Simulation summary

- (100) surface of silicon, initially bare with p(2×2) buckled dimers, after addition of 13.5 fluorine atoms per square nanometer, one impact of a neutral 25 eV Kr atom, incident along the normal, aimed at a point 0.1 Å from the highest Si atom, on a line that passes 1.30 Å from F 0.8 Å above the top and 1.50 Å from F 0.6 Å above the top, slab at 0 K, at the moment of the greatest force on the projectile: PBEsol on r2SCAN geometries (remark: not checked against measurements; one trajectory, not a mean) potential energy relative to the slab at rest and the projectile at infinity 9.62 eV
- Cl-covered Si0.5Ge0.5(100)(2×1) (two Cl per dimer, one on each atom), one impact of a neutral 5 eV H atom, incident along the normal, on a line that passes 0.53 Å from Cl 2.0 Å above the top and 1.22 Å from Ge at the top, slab at 0 K, at the moment of the greatest force on the projectile: PBEsol on r2SCAN geometries (remark: not checked against measurements; one trajectory, not a mean) potential energy relative to the slab at rest and the projectile at infinity 3.22 eV